When SrLu2S4 (Pnma) is measured, the density is 5.84 g/cm³ (CaFe2O4 type, X-ray density). With r²SCAN, we obtain for the strontium lutetium sulfide SrLu$_{2}$S$_{4}$ [Pnma, #62] a crystal density of 5.65 g cm⁻³, a formation energy with respect to competing phases of 18 meV per atom and a cohesive energy of 5.56 eV/atom. With r2SCAN+U+rVV10, we obtain for Ag3V4O12 [P1] (remark: the magnetic order is undecided) a largest local moment of 0.37 μB, a magnetisation μ$_{0M}$ of 0.05 T, a magnitude of the spin polarization at the Fermi level of 77 % and an E(lowest non-FM order) − E(FM) of -1 meV per magnetic atom. With r2SCAN+U, we obtain for the strontium copper tungsten oxide Sr$_{16}$Cu$_{7}$WO$_{28}$ [P1, #1] (remark: the magnetic order is undecided) a total magnetic moment per atom of 0.02 μ_B/atom. Calculations on the (11-1) surface of Ba8Bi4O17 [Cm] with r²SCAN (remark: perhaps lowered by a distortion) yield a γ$_{surf}$ of 0.68 J m-2. Calculations on Sr(N$_{3}$)Cl [P2$_{1}$/m, #11] with HSE yield a theoretical bandgap of 5.59 eV. With a learned potential, on slabs that it relaxed and DFT didn't, we obtain for beta-BaZn2As2 [I4/mmm] a Wulff-averaged surface energy from slabs optimized by a machine learning interatomic potential without DFT relaxation of 0.62 J m-2, an area fraction of the dominant facet family in the Wulff shape (MLIP-relaxed slabs, no DFT relaxation) of 85 %, a flatness of the equilibrium crystal shape from slabs relaxed with a machine-learning potential rather than DFT of 1.301, an elongation of the Wulff polyhedron based on surface slabs relaxed by a machine-learned force field instead of DFT of 1 and a sphericity Ψ of the Wulff construction from slabs optimized with a machine-learned interatomic potential and not with DFT of 0.88. Calculations on a (0001) slab of scandium chloride ScCl [R-3m, #166] with r2SCAN+rVV10 yield a γ$_{surf}$ of 0.12 J m-2. With r2SCAN+rVV10, we obtain for Rb$_{2}$(N$_{3}$)Br [P4/mbm, #127] an E$_{f}$ of -0.83 eV/atom. With r²SCAN, we obtain for the (001) surface of Ta4N5 [I4/m] a work function φ of 2.92 eV. Calculations on a beryllium interstitial in Hf$_{7}$SiO$_{16}$ [P1, #1] with r²SCAN yield a V(host + one Be atom) − V(host) of 0.7 Å³ and a change in total magnetic moment of the cell on adding one Be atom of 0.00 μB. Calculations on CdSb2Se4 [C2/m] with r²SCAN yield an E$_{f}$ of -0.40 eV/atom. In experiments on CrN (Fm-3m), the formation enthalpy is -117.15 kJ/mol (single crystal, 298.15 K, equilibrium nitrogen pressures). With r2SCAN+U, we obtain for rocksalt CrN [Fm-3m, #225] an E$_{f}$ of -0.64 eV/atom. Calculations on intermetallic Mg$_{2}$TiRh$_{3}$ [Cmmm, #65] with r²SCAN yield a crystal density of 7.67 g cm⁻³, a formation energy with respect to competing phases of -17 meV per atom, a cohesive energy of 4.83 eV/atom and a DOS at the Fermi level of 0.32 per eV per atom. With r²SCAN, we obtain for intermetallic Y$_{2}$Cu$_{3}$Ga$_{5}$ [Ibam, #72] a mean formation energy of a set of vacancies of 1.30 eV. With r²SCAN, we obtain for a selenium interstitial in platinum zinc antimonide Pt$_{9}$Zn$_{2}$Sb [P4/mmm, #123] (remark: with the framework broken) an E$_{b}$ of one added Se atom of -2.87 eV. With a hydrogen-like model (on r2SCAN+rVV10's band mass), we obtain for an antimony interstitial in BiOS [I4/mmm, #139] (remark: a hydrogen-like estimate) an E$_{C}$ − E$_{D}$ (DD-RSH-CAM) of 0.00 eV and a DD-RSH-CAM depth of the defect's deepest level from the nearer band edge of 0.00 eV. Calculations on the magnesium zinc telluride Mg$_{3}$ZnTe$_{4}$ [Pmn2$_{1}$, #31] with r²SCAN yield a total magnetic moment per atom of 0.00 μ_B/atom. Calculations on Rb2ZrTe3 [P21/c] with HSE yield a theoretical bandgap of 0.86 eV. Calculations on Mn$_{5}$SiB$_{2}$ [I4/mcm, #140] with r²SCAN yield an E$_{f}$ of -0.35 eV/atom. With r2SCAN+U, we obtain for the gallium vanadium oxide GaV$_{2}$O$_{6}$ [Cm, #8] (remark: the magnetic order is undecided) a largest local moment of 0.69 μB, a magnetisation μ$_{0M}$ of 0.10 T and an E(lowest non-FM order) − E(FM) of 0.0 meV per magnetic atom. Calculations on the silver titanium oxide Ag$_{2}$Ti$_{4}$O$_{9}$ [C2/m, #12] with DD-r2SCANH with spin-orbit coupling yield a difference between the lowest direct and fundamental band gaps (E$_{dir}$ − E$_{g}$) in DD-r2SCANH of 0.02 eV. Calculations on an iron substitutional on gallium in silver zinc gallium sulfide AgZn$_{3}$GaS$_{5}$ [P1, #1] with r2SCAN, against HSE06's band edges yield an acceptor transition level relative to the valence band maximum of 1.64 eV and a distance of the deepest charge transition level from the closer band edge of 1.21 eV. Calculations on Sr$_{2}$SiTe$_{2}$Se$_{2}$ [P2$_{1}$/m, #11] with r2SCAN+rVV10 yield an elongation of the Wulff polyhedron of 1.15, a flatness of the equilibrium crystal shape of 1.165, a percentage of total facet area from the dominant form in the equilibrium morphology of 40 %, an area-weighted mean surface energy from the Wulff construction of 0.39 J m-2, an energy of formation of a 5 nm nanocrystal of -1.316 eV/atom and a sphericity of the Wulff shape of 0.87. With HSE06+D3, we obtain for CdZn4O5 [Cmc21] an E$_{f}$ of -1.43 eV/atom.